First-principles data

HISS predicts that a Si dangling bond (backed by three Si, a centre of the Pb family) near the interface of Si(001)/SiO<sub>2</sub> interface (0.9 Å into the Si from interface 1, total charge 0, reaction: Si-F + H2O → Si-OH + HF) (remark: one path at one site in one model; the products have a lower arrangement; not checked against measurements) has a final-state energy relative to the isolated neutral passivated site and gas-phase H<sub>2</sub>O of 0.47 eV.